{"compound": "Pd2Au", "space_group": "I4/mmm, tetragonal", "method": "r2SCAN", "bulk elastic modulus [GPa]": 175}
{"compound": "SrNi2Ga2", "space_group": "I4/mmm, tetragonal", "method": "r2SCAN", "bulk elastic modulus [GPa]": 61}
{"compound": "BaCdBi2", "space_group": "I4/mmm, tetragonal", "method": "r²SCAN+rVV10", "bulk elastic modulus [GPa]": 36}
{"compound": "barium pyrovanadate", "space_group": "P-1, triclinic", "method": "r2SCAN", "bulk elastic modulus [GPa]": 47}
{"compound": "Y2ZrCo2", "space_group": "Immm, orthorhombic", "method": "r2SCAN", "bulk elastic modulus [GPa]": 75}
{"compound": "V5Ge", "space_group": "P-3c1, trigonal", "method": "r2SCAN", "bulk elastic modulus [GPa]": 194}
{"compound": "V3W5", "space_group": "P4/mmm, tetragonal", "method": "r2SCAN", "bulk elastic modulus [GPa]": 274}
{"compound": "Al2Si4O10(O2)", "space_group": "P-1, triclinic", "method": "r²SCAN+rVV10", "bulk elastic modulus [GPa]": 56}
{"compound": "molybdenum monoarsenide", "space_group": "P-6m2, hexagonal", "method": "r2SCAN", "bulk elastic modulus [GPa]": 196}
{"compound": "Th4PdAg", "space_group": "I422, tetragonal", "method": "r²SCAN+rVV10", "bulk elastic modulus [GPa]": 84}
{"compound": "cobalt pyroarsenate", "space_group": "P2_1/c, monoclinic", "method": "r²SCAN+U", "bulk elastic modulus [GPa]": 110}
{"compound": "Hf15VO32", "space_group": "P1, triclinic", "method": "r2SCAN", "bulk elastic modulus [GPa]": 198}
{"compound": "RbNaPdSb2", "space_group": "Cmcm, orthorhombic", "method": "r²SCAN+rVV10", "bulk elastic modulus [GPa]": 31}
{"compound": "Rh3Cu2Sb", "space_group": "P-3m1", "method": "r²SCAN+rVV10", "bulk elastic modulus [GPa]": 210}
{"compound": "YV3O9", "space_group": "C2/c", "method": "r2SCAN", "bulk elastic modulus [GPa]": 28}
{"compound": "Ba19Ga9N9", "space_group": "C2/m, monoclinic", "method": "r²SCAN+rVV10", "bulk elastic modulus [GPa]": 30}
{"compound": "ScCuIn2", "space_group": "Cmcm", "method": "r2SCAN", "bulk elastic modulus [GPa]": 85}
{"compound": "RuSe2", "space_group": "Pa-3", "method": "r2SCAN", "bulk elastic modulus [GPa]": 149}
{"compound": "Ca13Nb3Si8O36", "space_group": "P1, triclinic", "method": "r2SCAN", "bulk elastic modulus [GPa]": 102}
{"compound": "Zr3BiO", "space_group": "Cmcm", "method": "r2SCAN", "bulk elastic modulus [GPa]": 120}
{"compound": "LaCo2", "space_group": "P6/mmm, hexagonal", "method": "r2SCAN", "bulk elastic modulus [GPa]": 88}
{"compound": "nickel(III) oxide", "space_group": "R-3c, rhombohedral", "method": "r2SCAN", "bulk elastic modulus [GPa]": 235}
{"compound": "BiAs", "space_group": "R3m", "method": "r²SCAN+rVV10", "bulk elastic modulus [GPa]": 46}
{"compound": "NiAsSe3", "space_group": "C2/m, monoclinic", "method": "r²SCAN+rVV10", "bulk elastic modulus [GPa]": 35}
{"compound": "Ti16Fe15Sb", "space_group": "Fm-3m", "method": "r2SCAN", "bulk elastic modulus [GPa]": 107}
{"compound": "Pb3Fe2Te2O12", "space_group": "Cc, monoclinic", "method": "r²SCAN+U", "bulk elastic modulus [GPa]": 77}
{"compound": "AlGeTe3", "space_group": "P-31m, trigonal", "method": "r2SCAN", "bulk elastic modulus [GPa]": 21}
{"compound": "Sc5Ir3", "space_group": "P6_3/mcm, hexagonal", "method": "r2SCAN", "bulk elastic modulus [GPa]": 115}
{"compound": "DyFeCo3Ga", "space_group": "P2/m, monoclinic", "method": "r2SCAN", "bulk elastic modulus [GPa]": 134}
{"compound": "Zr2PdSb3", "space_group": "P-4m2, tetragonal", "method": "LDA", "bulk elastic modulus [GPa]": 118}
{"compound": "lautite (CuAsS)", "space_group": "Pnma, orthorhombic", "method": "r²SCAN+rVV10", "bulk elastic modulus [GPa]": 80}
{"compound": "hexagonal terbium hydroxide", "method": "r2SCAN", "bulk elastic modulus [GPa]": 84}